Calculated properties

In4WO5 [No. 14] / r²SCAN / mean atomic volume: 16.3 Å3/atom